* Al1 N1, Hf-N pair (Hf(Al)–Nᵢ), net charge 0 e: r²SCAN N Bader charge (one atom, 2.8 Å from the defect center) -2.23 e, Al Bader charge (one atom, 2.9 Å from the defect center) 2.40 e, Al Bader charge (one atom, 3.0 Å from the defect center) 2.39 e, N Bader charge (mean of 2 atoms, 3.1 Å from defect centre) -2.38 e, N Bader charge (one atom, 3.5 Å from the defect center) -2.39 e, Al Bader charge (one atom, 3.6 Å from the defect center) 2.40 e